Task: estimate the PBEsol result for BaVF6 (barium vanadium fluoride) (R-3m, #166).
Answer: Hill shear modulus 19.03 GPa, Hill Young's modulus EH 51.35 GPa, elastic stiffness constant C11 89.26 GPa, elastic stiffness constant C12 46.92 GPa, elastic stiffness constant C13 31.57 GPa and elastic stiffness constant C33 112.1 GPa

Task: estimate the PET-MAD-S 1.6+D3(BJ) (machine-learned potential) result for Hf2SnS6 (hafnium tin sulfide) (P-3m1, #164) (remark: without LO-TO splitting).
Answer: highest phonon wavenumber at q = 0 (without LO–TO splitting) 369 1/cm

Q: What does MACE-MPA-0 (machine-learned potential) give for Y3SiC (Pm-3m, #221) (on the lattice of Sc3SiC) (remark: without LO-TO splitting)?
A: The highest phonon wavenumber at q = 0 (without LO–TO splitting) is 543 1/cm.

Q: What does PBEsol give for RbKNa2S2 (rubidium potassium sodium sulfide) (P4mm, #99)?
A: The static relative permittivity is 9.1.

Q: What does PBEsol give for MnP-type PtGe (Pnma) (+3% biaxial strain in the (001) plane, other dimensions held)?
A: The minimum optical phonon frequency ω_min at the Γ point (imaginary modes negative) is 21.54 1/cm.

Task: estimate the PBEsol result for La2AlInO6 (lanthanum aluminum indium oxide) (R-3, #148).
Answer: ε∞ (isotropic average) 4.840, n_avg (long-wavelength limit, mean over directions) 2.200 and optical birefringence (extraordinary minus ordinary) -0.086

Task: estimate the HSE06 result for V4CrFe intermetallic (P4/mmm, #123).
Answer: calculated VBM–CBM gap 0.00 eV

Q: What does PBEsol give for PdAg intermetallic (P-6m2, #187)?
A: The resistivity ρ at 300 K is 3.4 micro-ohm cm.

Q: What does LDA give for HfZrS2Te2 (P-3m1, #164) (remark: without LO-TO splitting)?
A: The highest phonon wavenumber at q = 0 (without LO–TO splitting) is 320 1/cm.

Task: estimate the r2SCAN+SOC result for Cu3GeN (Pm-3m).
Answer: near-Fermi-level density of states (DOS, window half-width ≈ 0.2 eV) 0.460 states/eV per atom

Q: What does HSE06 give for scheelite-type LuVO4 (I41/a)?
A: The calculated minimum direct energy gap is 4.331 eV.
Experiment gives LuVO4 (I41/amd) a band gap of 3.8 eV (single crystal).

Q: What does LDA give for CdSn intermetallic (Pm-3m, #221)?
A: The near-Fermi-level density of states (DOS, window half-width ≈ 0.2 eV) is 0.454 states/eV per atom and the Fermi-surface average of vF is 12.75 10⁵ m/s.